{"formula": "Al for Si in plane 5 (site 3, with 4 Si as neighbours) at a contact of amorphous Ti0.50Si0.50 on Si, wide sample 3", "xc": "HSE06 (VASP, unrelaxed)", "segregation energy relative to the bulk [eV]": -0.964, "change in n-type Schottky barrier height [eV]": 0.464}
{"formula": "Σ = 11 (113) grain boundary in copper modeled in a 4-fold cell with an interstitial oxygen impurity at site 1", "xc": "DFT-r2SCAN", "GB segregation energy E_seg per defect [eV]": -0.719, "interfacial energy of the grain boundary [J/m2]": 0.0845, "GB excess volume [Å]": 0.271, "specific resistance AR [fΩ m²]": 0.3011}
{"formula": "a Σ5(210) grain boundary in Ir with S in hole 1", "xc": "PET-MAD (a learned potential)", "GB segregation energy E_seg per defect [eV]": -1.40, "interfacial energy of the grain boundary [J/m2]": 0.0417, "GB excess volume [Å]": 0.938}
{"formula": "a (10-15) grain boundary in Ru with S in hole 1", "xc": "LDA (SIESTA, on a learned potential's structure, single-ζ)", "specific resistance AR [fΩ m²]": 0.6158}